First-principles data

According to RPBE, BaTiO3 in P4mm (tetragonal perovskite structure, in shear on (001) along [010], other stresses relaxed) (remark: in r2SCAN the structure is unstable, or nearly so, even before it's strained; the crystal gave way at the first strain) has a true shear stress (at 0.35% shear strain) of -0.95 GPa.

According to RPBE, an ordered alloy formed by replacing 1 out of every 2 Ge atoms with Si in Ge in Fd-3m (GeSi (F-43m), uncharged cell, pure shear stress on (111) along [11-2], other stresses zero) has a true shear stress (at 21% shear strain) of 6.25 GPa, a true shear stress (at 24.5% shear strain) of 6.41 GPa, a true shear stress (at 28% shear strain) of 6.51 GPa, a true shear stress (at 29.9% shear strain) of 6.55 GPa, a true shear stress (at 31.5% shear strain) of 6.53 GPa and a true shear stress (at 33.2% shear strain) of 6.41 GPa.

At the RPBE level, GaAs in F-43m ((111)[11-2] shear at a constant hydrostatic pressure of 8 GPa, other stress components relaxed, stress and strain relative to the hydrostatic state) shows a true shear stress (at 1.4% shear strain) of 0.49 GPa, a true shear stress (at 3.5% shear strain) of 1.14 GPa, a true shear stress (at 7% shear strain) of 2.12 GPa, a true shear stress (at 10.5% shear strain) of 2.94 GPa, a true shear stress (at 14% shear strain) of 3.59 GPa and a true shear stress (at 17.5% shear strain) of 4.09 GPa.

According to DFT-r2SCAN, PtAl2 in Fm-3m (CaF2-type, under pure shear stress on (001) along [100]) (remark: past the first instability in r2SCAN) has a true shear stress (at 9.6% shear strain) of 3.46 GPa, a true shear stress (at 10.5% shear strain) of 3.41 GPa and a true shear stress (at 14% shear strain) of 1.83 GPa.